F_O in amorphous In-Ga-Zn-O (In:Ga:Zn = 2:1:1) by DD-PBE0 (remark: a learned potential made the glass; not checked against measurements) -> standard deviation over sites of the Fermi level, counted upwards from the conduction band minimum, at which the ion takes two electrons and parts into a neutral O vacancy and a distant ion (charge +1) 0.11 eV
the reaction NH3* → NH2* + H* on Mo(110) precovered with 2.3 acac per nm², 1.75 nm² cell, acac: acetylacetonate by harmonic transition-state theory on RPBE//rev-vdW-DF2 (remark: the layer rearranges into a lower form than its reference; the layer has a lower arrangement that the search missed) -> log10(k_rev/s⁻¹) at 300 °C, per site at unit coverages 1.5
a-InGaZnO (In:Ga:Zn = 4:2:3), O atom (bonded to 1 In and 2 Ga; 3.19 Å from the defect) at an O vacancy (charge 0; the missing O was bonded to 2 In and 1 Zn; nearest metals In at 1.8 Å, Zn at 2.0 Å, In at 2.1 Å, In at 3.5 Å and Ga at 3.5 Å) by DFT-r2SCAN (remark: not checked against measurements; a learned potential made the glass; with the core hole its sign may differ) -> initial-state O 1s core-level shift (CLS) from the mean O binding energy in the defect-free film -0.29 eV, initial-state O 1s core-level shift (CLS) from the same atom's binding energy in the pristine structure -0.11 eV
the first transition state in the aqueous cleavage of the Si-N bond of Si(OH)3-NHSiH3 (a cluster model of silicon nitride) by OH⁻, 1 further explicit water, etchant at 1 mol/L, associative path; at this point: Si-O forms and H transfer by ωB97M-V/SMD//B3LYP-D4 -> Wiberg index of the scissile Si–N bond to the leaving group 0.74, charge of the central Si in Knizia's intrinsic atomic orbital scheme 1.85 e, q_IAO(leaving N) -1.20 e, Wiberg bond order of the Si–O bond being formed 0.20
mixed H/Br-terminated Si(111) obtained by exchanging 5.2 H per nm² for Br on the fully H-capped top Si atoms, one impact of a neutral 25 eV Ar atom, impinging normally, impact parameters 0.73 Å (Br, 2.2 Å above the top) and 0.72 Å (Si, at the top), slab 0 K, depth below the host's uppermost atom, negative if above by r2SCAN molecular dynamics (remark: one trajectory, not a mean) -> projectile KE after 1.2 fs 25.02 eV, projectile KE after 7.1 fs 24.98 eV, projectile KE after 13 fs 24.35 eV, projectile KE after 19 fs 20.29 eV, projectile KE after 26.9 fs 6.32 eV, projectile KE after 28.5 fs 5.18 eV
substitutional carbon (C_O) with additional hydrogen near the a-SiO2/a-InGaZnO4 heterointerface, 2.5 Å into the a-InGaZnO4 from interface 2 by HISS (remark: one site in one model; a metastable level in HSE06; the glass itself may hold the carrier; includes a wider rearrangement of the stack; an unsure charge correction; its depth differs with its charge; the same calculation in HSE06 missed its lab check) -> E(+2/+1) − EV, with EV of amorphous InGaZnO4 2.78 eV
pristine surface of amorphous HfO2, Cl atom (in Cl3Hf; bonded to Hf; Cl-Hf 2.35 Å) of reacted HfCl4 (split into Cl3Hf (on Hf and O) and Cl (on Hf)), surface coverage 0.84 nm⁻² by HSE06 ΔSCF on r2SCAN+rVV10 geometries (remark: not checked against measurements; one small patch, and a learned potential made the glass; other products may be lower) -> Cl 2p3/2 binding energy minus that of Cl bonded to Hf in gaseous HfCl4 -2.37 eV
amorphous SnO2, one triplet O2 molecule, at one cell's lowest site, centred 2.67 Å from the nearest atom of the undisturbed glass, closest contact O to O 2.63 Å, at rest by r2SCAN+rVV10 (remark: a learned potential made the glass; the search can miss sites where the gas takes an electron or reacts) -> net Bader charge on the molecule -0.06 e, ratio of the molecule's spin magnetic moment to its gas-phase value 0.98, bond distance within the molecule 1.225 angstrom, max. atomic displ. (host atoms) 0.10 angstrom, strain energy E_strain of the host glass 0.04 eV
2H-MoTe2, iridium on the molybdenum site by r2SCAN+rVV10 (remark: the spin is unsure) -> unpaired-electron count n_unp at a net charge of +1 0.0, unpaired-electron count n_unp at a net charge of 0 1, local magnetic moment on the Ir atom in charge state 0, within its PAW sphere 0.14 μB
Ir(CH2CHCH2)2* → Ir(CH2CHCH2)* + CH2CHCH2* on Ir(100) by rev-vdW-DF2 (remark: this method missed its lab check; close to its periodic image, so may depend on the cell's size; an earlier saddle may be higher) -> activation energy from the adsorbed reactant 0.26 eV
zinc-blende InP [F-43m], defect pair of silicon on the indium site and a phosphorus vacancy, charge 0, Cs symmetry, local vibrational mode: the 4th highest of 6, in a phonon gap by DFT-r2SCAN -> fractional contribution of the defect's silicon atom to the kinetic energy of the mode 0.56, kinetic energy fraction of the mode localized on the larger contributor of the 2 P neighbors at 2.36 Å from the defect Si 0.09, squared amplitude of the normalised mass-weighted eigenvector on a P atom 2.36 Å from the defect Si, smaller of 2 such values 0.08, normalized kinetic energy distribution (KED) weight of the In atom contributing most to the mode out of 3 nearby 0.06, fraction of the mode's kinetic energy on a nearby In atom (2nd largest contribution among 3 such atoms) 0.06, squared amplitude of the normalized mass-weighted eigenvector on a P atom 2.38 Å from the defect Si 0.04
an O vacancy near the interface of amorphous La2O3 on amorphous SiO2, 1.2 Å into the amorphous SiO2 from interface 1, total charge 0, reaction: Si-Si + H2O → Si-OH + H-Si by DFT-r2SCAN (remark: one path at one site in one model; a route with other bond changes is lower; the reactants have a lower arrangement; not checked against measurements) -> barrier for the forward reaction 1.63 eV
amorphous ternary oxide containing indium and gallium in a mole ratio of 1 to 1, O atom (bonded to 1 In and 2 Ga at 1.78 to 2.14 Å), defect-free, melt-quenched sample 8 by LAK on r2SCAN geometries (remark: such values missed their lab check; a learned potential made the glass) -> ¹⁷O quadrupole coupling constant (C_Q) 5.59 MHz
reaction Si2H6* → 2 SiH3* on Ni/Si-terminated NiSi(111) precovered with 6.9 Cl per nm², supercell area of 1.16 nm² by rev-vdW-DF2 (remark: this method missed its lab check on clean surfaces' barriers; the surface itself rearranges; the layer rearranges into a higher form than its reference, and a lower one may exist; only an estimate, as no saddle converged; it binds differently on the clean surface) -> ΔEa,app (covered − clean), with gas-phase reference states 0.71 eV
solution-phase exchange [WO3(OH)]⁻ + C4H6O5 ⇄ [WO2(C4H4O5)(OH)]⁻ + H2O (solvent: water), ligand, in any protonation state: L-malate by ωB97M-V/SMD//B3LYP-D4 with 12 explicit outer waters (remark: not checked against measurements, and ωB97M-V/SMD's mean absolute error on binding constants is 2.5 log units) -> log K at 25 °C 10.0, ΔG°_rxn(25 °C) -56.9 kJ/mol
amorphous ternary oxide containing indium and gallium in a mole ratio of 1 to 2, O atom (bonded to 3 Ga at 1.83 to 1.94 Å), defect-free, melt-quenched sample 6 by LAK on r2SCAN geometries (remark: such values missed their lab check; a learned potential made the glass) -> ¹⁷O quadrupole coupling constant (C_Q) 6.03 MHz
homogeneous gas reaction in which Al(CH3)2Cl and TiCl4 swap ligands to yield Al(CH3)Cl2 and Ti(CH3)Cl3 by transition-state theory with Eckart tunneling on ωB97M-V//ωB97X-D3(BJ) (remark: not checked against measurements; part of the path wasn't followed, so the barrier may be higher; overstated, as the saddle lies below the reactants) -> decadic logarithm of the fraction of reactive collisions in the infinite-pressure limit at 100 °C -4.6, decadic logarithm of the fraction of reactive collisions in the infinite-pressure limit at 200 °C -4.7, decadic logarithm of the fraction of reactive collisions in the infinite-pressure limit at 300 °C -4.8, decadic logarithm of the fraction of reactive collisions in the infinite-pressure limit at 400 °C -4.9
amorphous Zr2Al2O7, reaction Al-O + HCl → Al-Cl + H-O of one molecule with one Al-O bond, at one 1.83 Å bond picked as typical, with the attacked Al bonded to 4 O, and the leaving O to 3 Al and 1 Zr at angles of 92°, 101° and 110° to the bond, in the product by r2SCAN+rVV10 (remark: a learned potential made the glass; other bonds change too; the molecule falls apart with no barrier; the attacked bond doesn't fully break) -> distance of the departing oxygen atom from the attacked aluminum atom 1.94 angstrom, distance of the molecule's chlorine atom from the attacked aluminum atom 2.47 angstrom, separation between the incoming molecule's Cl and the transferred H 2.43 angstrom, separation between the departing oxygen and the hydrogen being transferred 0.98 angstrom
initially bare α-quartz SiO2(0001), closed by siloxane bridges, after adsorbing 7.0 HBr per nm², removal of one surface atom as SiBr4(g), 1.44 nm² cell by rev-vdW-DF2//r2SCAN+rVV10 (remark: not checked against measurements; a rebuilt layer, which a real surface needn't reach; an upper bound) -> energy of removal at the most favourable site found, using surface ligands where any are needed 5.47 eV
(0001)-oriented wurtzite Zn0.67Mg0.33O between short-circuited nitrogen-terminated VN(111) electrodes, film thickness 8 cation planes, less abundant cation ordered in zigzag chains, rock-salt-structured VN strained in-plane to match the film, atomically sharp interfaces, single-domain state by LDA on r2SCAN+rVV10 geometries (remark: not checked against measurements; an electrode reconstructed; a band edge may be pinned at the Fermi level) -> normal component of the electric field within the film (negative if directed against the polarisation) 2.0 MV/cm
TiN(111) with a complete NH monolayer at the would-be N positions, C atom (bonded to O, and to N of the surface) of intact adsorbed CO, surface coverage 1.08 nm⁻² by r2SCAN ΔSCF on r2SCAN+rVV10 geometries (remark: not checked against measurements; an idealized termination; a bond of the surface opens) -> C 1s BE shift (after adding the work function of the surface without adsorbates, reference: C attached to O in CO vapor) -5.89 eV, C 1s BE shift, initial-state part (adsorbate-free surface WF added, reference: C bonded to O in gas-phase CO) -0.13 eV, electronic relaxation part of the work-function-corrected carbon 1s XPS shift vs. C attached to O in CO vapour (Φ of the adsorbate-free surface added) -5.76 eV
CoCl2* → CoCl* + Cl* on Si-precovered Co/Si-terminated CoSi(100) (13.7 Si/nm²), supercell area of 1.17 nm² by rev-vdW-DF2 (remark: the saddle has no imaginary mode on a rigid slab) -> transition-state Co–Cl bond length for the bond being broken 3.56 angstrom, net charge on the adsorbate at the saddle point (Bader partitioning) -1.68 e, zero-point vibrational energy correction to the forward reaction barrier -0.01 eV
zircon-type HfSiO4, defect pair of aluminum on the silicon site and nitrogen on the oxygen site, charge +3, spin 1/2, about C1 symmetry, nucleus: O with 1 N at 1.16 Å and 2 Hf at 2.41 to 2.64 Å, 1.16 Å from the atom with the most spin by DFT-HSE06 -> site-projected net spin of p character (PAW sphere) 0.158 electrons
an adlayer of atomic Al on Al-terminated D023-ZrAl3(110), 1.47 nm² cell by optB88-vdW//rev-vdW-DF2 (remark: not checked against measurements) -> adsorbate formation energy averaged over the layer, 0.7 nm⁻², taking Al(s) as the zero of energy for Al 0.00 eV, adsorbate formation energy averaged over the layer, 2.0 nm⁻², taking Al(s) as the zero of energy for Al -0.01 eV, adsorbate formation energy averaged over the layer, 16.3 nm⁻², taking Al(s) as the zero of energy for Al -0.02 eV